DFT results

With rSCAN, we obtain for MgZnCd2Te4 (space group Cm) a CBM effective mass of 0.12 m0.
With MN15-L, we obtain for Ag2CdZrS4 (space group I-42m) a CBM effective mass of 0.90 m0.
Calculations on Mg2Zn3SSe4 (space group Cm, monoclinic) with DFT (LDA) yield a CBM effective mass of 0.13 m0.
With DFT-PBEsol, we obtain for Rb2InBiCl6 (space group R3) a CBM effective mass of 0.58 m0.
Calculations on Sn3S2Se4 (space group P3m1, trigonal) with DFT (LDA) yield a CBM effective mass of 0.26 m0.
Calculations on In2H2I3Br (space group Fmm2, orthorhombic) with MS1 yield a CBM effective mass of 0.32 m0.
Calculations on LiVSe3 (space group Cm) with BEEF-vdW yield a CBM effective mass of 1.84 m0.
With HSE06+D3(BJ), we obtain for Ge2S3Se (space group P-3m1, trigonal) a CBM effective mass of 0.35 m0.
With DFT-r2SCAN, we obtain for Cd3Mg3Se5Te (space group P3m1, trigonal) a CBM effective mass of 0.16 m0.
With DFT (LDA), we obtain for Cs2NaAlBr5F (space group I4mm, tetragonal) a CBM effective mass of 0.33 m0.
Calculations on Lu3InS6 (space group R3, rhombohedral) with DFT-PBEsol yield a CBM effective mass of 0.72 m0.
Calculations on Cd3BiBr2Cl (space group Pm, monoclinic) with TASK yield a CBM effective mass of 0.16 m0.